DFT results

At the rVV10 level, an ultrathin sheet of Bi₂Sb₂S₃Se₃ (Pmc2₁) (1-layer) shows a cleavage energy of 0.56 J/m2.
At the HSE06 level, the Ge_Si defect in Y₂PtSi₃ (P6/mmm) (1-in-12 replacement) shows a density of states within about 0.4 eV of the Fermi level of 0.274 states/eV per atom.